* Ba₅V₅O₁₄ (11-20) surface [No. 164]: r2SCAN IP 3.13 eV